Simulation summary

DFT-PBEsol predicts that the (100) face of tetragonal MnCoGa [No. 107] (d_slab = 5.9 Å) has a surface energy per unit area of 2.1 J/m².

DFT-PBEsol gives the (100) surface of PuOBr [P4/nmm] (10.1 Å film) a surface energy per unit area of 0.8 J/m².

DFT-PBEsol predicts that the (010) face of orthorhombic Hf2ZrTiN2 [No. 38] (d_slab = 3.7 Å) has a surface energy per unit area of 2.5 J/m².

MEAM (force field) predicts that the (101) face of L10 VPt (d_slab = 19.8 Å) has a surface energy per unit area of 2.3 J/m².

DFT-HSE06 predicts that the (110) face of tetragonal Sn3AsTe2 [No. 139] (d_slab = 6.1 Å) (remark: doubtful: it includes the strain energy of another functional's geometry) has a surface energy per unit area of 0.1 J/m².

DFT-PBEsol gives the (110) face of tetragonal La5Cu4Zn [No. 123] (d_slab = 5.1 Å) a surface energy per unit area of 0.9 J/m².

r2SCAN+SOC predicts that the (0001) surface of Ca3InN3 [P63/m] (7.5 Å film) has a surface energy per unit area of 0.6 J/m².

DFT-HSE06 predicts that the (11-20) surface of Ca2Zn2SiGe [P-6m2] (6.3 Å film) (remark: doubtful: it includes the strain energy of another functional's geometry) has a surface energy per unit area of 1.2 J/m².

DFT-HSE06 gives the (110) surface of ZrPt5Zn4 [P4/mmm] (6.1 Å film) (remark: doubtful: it includes the strain energy of another functional's geometry) a surface energy per unit area of 1.6 J/m².

r2SCAN+D3(BJ)-ATM predicts that the (100) face of orthorhombic Cd2HgSSe2 [No. 36] (d_slab = 12.8 Å) has a surface energy per unit area of 0.4 J/m².

PET-MAD-S 1.6 (machine-learned potential) predicts that the (010) face of monoclinic WGeAs [No. 12] (d_slab = 9.8 Å) has a surface energy per unit area of 1.7 J/m².

DFT-PBEsol predicts that the (10-10) face of trigonal Fr2BiF6 [No. 164] (d_slab = 11.4 Å) has a surface energy per unit area of 0.1 J/m².